Computed values

hybrid DFT (HSE06) gives W_Te point defect in suspended monolayer 2H-MoTe2 (remark: such sites, shapes and spins missed their lab check) a nearest-neighbour W–Mo distance in charge state -2 of 2.44 Å and a q_Bader(W), charge state -2 of 0.30 e.